1. GeSi2N4 [Pm, monoclinic], neutral V_{N} defect (site 7 of 8), 28-atom cell, chemical potentials of the pure elements: MACE-MPA-0 (machine-learned potential) formation energy 1.94 eV
2. MoW2NbS8 [P3m1, trigonal], neutral Mo_{W} defect (site 1 of 2), 36-atom cell, chemical potentials of the pure elements: PBE+rVV10L (remark: doubtful: it includes the strain energy of another functional's geometry) formation energy -0.24 eV
3. Cu2ScN2I [P-6m2, hexagonal], neutral V_{N} defect, 24-atom cell, chemical potentials of the pure elements: DFT-PBEsol formation energy -0.68 eV
4. MoWO6 [P4mm, tetragonal], neutral V_{O} defect (next to 1 W), 32-atom cell, chemical potentials of the pure elements: DFT-PBE formation energy 3.18 eV
5. In2CO [R3m, rhombohedral], neutral V_{C} defect, 28-atom cell, chemical potentials of the pure elements: r²SCAN+D3(BJ)-ATM (remark: doubtful: it includes the strain energy of another functional's geometry) formation energy -1.39 eV
6. Mo2S3Te [P3m1, trigonal], neutral V_{S} defect (site 3 of 3), 24-atom cell, chemical potentials of the pure elements: rev-vdW-DF2 formation energy 3.39 eV
7. Sn3HfO8 [C2/m, monoclinic], neutral V_{Sn} defect (site 1 of 2), 36-atom cell, chemical potentials of the pure elements: DFT-PBEsol formation energy 12.60 eV
8. NbAlBa2O6 [P4/mmm, tetragonal], neutral V_{O} defect (next to 2 Nb), 30-atom cell, chemical potentials of the pure elements: DFT-PBEsol (remark: doubtful: it includes the strain energy of another functional's geometry) formation energy 5.56 eV